crystal & symmetry & theory & remark & ΔH$_f$ [eV atom⁻¹] \\
\hline
SrCaCo$_4$Ga$_4$ & F222 & hybrid DFT (HSE06) & doubtful: it includes the strain energy of another functional's geometry & 0.02 \\
CdSn$_2$S$_3$ & Imm2 & r2SCAN+rVV10 & - & -0.59 \\
Au$_8$Al$_3$ & R$\bar{3}$c & r2SCAN+SOC & doubtful: it includes the strain energy of another functional's geometry & -0.29 \\
Al$_5$AsTe$_4$ & Immm & hybrid DFT (HSE06) & - & -0.27 \\
Zr$_5$Sc$_3$Pb$_8$ & Cm & MS-B86bl & doubtful: it includes the strain energy of another functional's geometry & -0.28 \\
MgBeCdSe$_3$ & Cc & hybrid DFT (HSE06) & - & -1.00 \\
Rb$_2$SrZn$_2$S$_4$ & C2/m & DFT (r2SCAN) & - & -1.46 \\
VNi$_2$Ge & P2$_1$/m & DFT-PBEsol & - & -0.29 \\